Calculated properties

With DFT (LDA), we obtain for a Ga-for-Si substitution in 2H-carborundum (5.56% Ga doping) (remark: doubtful) a net μ_spin per cell of 0.000 μ_B and a maximum spin magnetic moment on a single atom of 0.000 μ_B.

With DFT (PBEsol), we obtain for a N-for-O substitution (site 2 of 6) in orthorhombic Ga₄SnSiO₁₀ in Amm2 (5% N doping) a net μ_spin per cell of 1 μ_B and a maximum spin magnetic moment on a single atom of 0.531 μ_B.

Calculations on an As-for-O substitution (site 4 of 4) in monoclinic BST 50/50 in Pm (1 in every 18 substituted) with DFT (PBE) (remark: doubtful: the moment doesn't fit the electron count, so bands are partly filled on this k-mesh) yield a net μ_spin per cell of 0.500 μ_B and a maximum spin magnetic moment on a single atom of 0.393 μ_B.

Calculations on a N-for-O substitution (site 2 of 3) in tetragonal lanthanum strontium aluminate in I4mm (1 in every 20 substituted) with DFT (PBEsol) yield a net μ_spin per cell of 1 μ_B and a maximum spin magnetic moment on a single atom of 0.563 μ_B.

Calculations on a neutral vacant Mg site in inverse spinel magnesium gallium oxide in Imma (28-atom host supercell) with DFT (PBE) yield a net μ_spin per cell of 2 μ_B and a maximum spin magnetic moment on a single atom of 0.405 μ_B.

Calculations on a neutral vacant Sn site in trigonal HfZrSnSe₆ in P3m1 (36-atom host supercell) with DFT (PBE) (remark: doubtful: the moment doesn't fit the electron count, so bands are partly filled on this k-mesh) yield a net μ_spin per cell of 3.778 μ_B and a maximum spin magnetic moment on a single atom of 0.620 μ_B.

Calculations on a neutral vacant Sc site (site 1 of 2) in trigonal ScInN₂ in P3̄m1 (36-atom host supercell) with hybrid DFT (HSE06) (remark: doubtful) yield a net μ_spin per cell of 1 μ_B.

Calculations on a P-for-O substitution (site 2 of 7) in triclinic ScInSiGeO₇ in P1 (1 in every 21 substituted) with DFT (LDA) yield a net μ_spin per cell of 1 μ_B and a maximum spin magnetic moment on a single atom of 0.776 μ_B.

Calculations on an O-for-N substitution in rhombohedral LiCa₃MgB₃N₆ in R3̄m (1 in every 12 substituted) with DFT (LDA) (remark: doubtful: the moment doesn't fit the electron count, so bands are partly filled on this k-mesh) yield a net μ_spin per cell of 0.786 μ_B and a maximum spin magnetic moment on a single atom of 0.052 μ_B.

With DFT (PBE), we obtain for a neutral vacant N site (next to 2 B) in monoclinic AlB₂N₃ in Cm (30-atom host supercell) a net μ_spin per cell of 1 μ_B and a maximum spin magnetic moment on a single atom of 0.067 μ_B.

Calculations on a Ti-for-In substitution in monoclinic CuInF₄ in C2/m (1 in every 5 substituted) with DFT (PBEsol) (remark: doubtful) yield a net μ_spin per cell of 0.481 μ_B and a maximum spin magnetic moment on a single atom of 0.407 μ_B.

Calculations on a Bi-for-Pt substitution (site 2 of 2) in trigonal SnPtS₂Se₂ in P3m1 (16.7% Bi doping) with PBE+D3(BJ) (remark: doubtful) yield a net μ_spin per cell of 0.136 μ_B and a maximum spin magnetic moment on a single atom of 0.014 μ_B.

With DFT (r2SCAN), we obtain for a neutral Li interstitial defect in orthorhombic B₄NP₃ in Pmm2 (32-atom host supercell) (remark: doubtful) a net μ_spin per cell of 0.185 μ_B and a maximum spin magnetic moment on a single atom of 0.008 μ_B.

With DFT (PBE), we obtain for a neutral Mg vacancy in chalcopyrite MgSiN2 in I-42d (32-atom cell) a net μ_spin per cell of 2 μ_B and a maximum spin magnetic moment on a single atom of 0.304 μ_B.

With DFT (r2SCAN), we obtain for a Bi-for-S substitution (site 1 of 6) in monoclinic WMo₃S₆Se₂ in Pm (8.33% Bi doping) (remark: doubtful: the moment doesn't fit the electron count, so bands are partly filled on this k-mesh) a net μ_spin per cell of 0.887 μ_B and a maximum spin magnetic moment on a single atom of 0.140 μ_B.

Calculations on a Ga-for-Pb substitution (site 1 of 5) in tetragonal Zn₃Pb₅O₈ in P4mm (1 in every 10 substituted) with PBE+D3 (remark: doubtful) yield a net μ_spin per cell of 0.376 μ_B and a maximum spin magnetic moment on a single atom of 0.079 μ_B.

With DFT (PBEsol), we obtain for a neutral vacant Ge site in monoclinic Ge₂N₂O in Cm (30-atom host supercell) a net μ_spin per cell of 4 μ_B and a maximum spin magnetic moment on a single atom of 0.649 μ_B.

With DFT (LDA), we obtain for a Cl-for-O substitution (site 3 of 6) in monoclinic Pb₃ZrTi₂O₉ in Cm (1 in every 18 substituted) (remark: doubtful: the moment doesn't fit the electron count, so bands are partly filled on this k-mesh) a net μ_spin per cell of 0.596 μ_B and a maximum spin magnetic moment on a single atom of 0.189 μ_B.

Calculations on a Mn-for-Cu substitution in stannite Cu₂ZnGeTe₄ (1 in every 8 substituted) with DFT (PBEsol) (remark: doubtful: the moment doesn't fit the electron count, so bands are partly filled on this k-mesh) yield a net μ_spin per cell of 4.379 μ_B and a maximum spin magnetic moment on a single atom of 3.893 μ_B.

With rev-vdW-DF2, we obtain for a neutral vacant Mo site in 2H-moly disulfide in P6₃/mmc (24-atom host supercell) (remark: doubtful: the moment doesn't fit the electron count, so bands are partly filled on this k-mesh) a net μ_spin per cell of 1.87 μ_B and a maximum spin magnetic moment on a single atom of 0.237 μ_B.

With DFT (PBEsol), we obtain for a neutral vacant Sb site in pyrargyrite silver orthothioantimonite (28-atom host supercell) (remark: doubtful) a net μ_spin per cell of 0.282 μ_B and a maximum spin magnetic moment on a single atom of 0.029 μ_B.

With DFT (PBEsol), we obtain for a N-for-O substitution (site 1 of 2) in tetragonal Rb₃NbO₈ in I4̄2m (1 in every 16 substituted) a net μ_spin per cell of 1 μ_B and a maximum spin magnetic moment on a single atom of 0.444 μ_B.

With optB86b-vdW+U, we obtain for a Ge-for-Ga substitution in rhombohedral CrGaO₃ in R3c (12.5% Ge doping) a net μ_spin per cell of 25 μ_B and a maximum spin magnetic moment on a single atom of 3.095 μ_B.

With hybrid DFT (HSE06), we obtain for a P-for-Se substitution (site 5 of 6) in trigonal Ga₂Al₂Se₃S in P3m1 (1 in every 18 substituted) (remark: doubtful) a net μ_spin per cell of 0.500 μ_B and a maximum spin magnetic moment on a single atom of 0.131 μ_B.